Calculated properties

r2SCAN+rVV10 gives CuAsSe2 (Cm) a volume of 24.0 Å³/atom. DFT-r2SCAN predicts that TiCrB2 (Amm2) has a permittivity at 633 nm (ε1) of 2.6 and a permittivity at 633 nm (ε2) of 20. DFT-r2SCAN predicts that Mn4Sb3Te (P-6m2) has a states at the Fermi level of 0.37 per eV per atom. DFT-r2SCAN gives Al3Zn8Ba3 (Immm) a states at the Fermi level per eV per atom of its element (Ba 5d) of 0.95, a states at the Fermi level per eV per atom of its element (Zn 3d) of 0.008 and a states at the Fermi level per eV per atom of its element (Al 3p) of 0.34. r2SCAN+rVV10 gives RhSCl (P3m1) a field gradient Vzz (Cl) of 6.09 ×10²¹ V/m², a field gradient's asymmetry (Cl) of 0.00, a quadrupole coupling size (Cl) of 12.0 MHz and a highest NQR line (Cl) of 6.01 MHz. DFT-r2SCAN predicts that RuLaCa2O6 (Pc) has a mean electron effective mass of 8.50 m_e. r2SCAN+rVV10 predicts that PtS2Cl8 (P2_1/c) has a hole mass (at 2° from a) of 1.6 m_e, a hole mass (along b) of 3.5 m_e and a hole mass (at 2° from the normal to the ab plane) of 23 m_e. r2SCAN+rVV10 predicts that As2Te2Se (R-3m) has a formation energy of -0.05 eV/atom.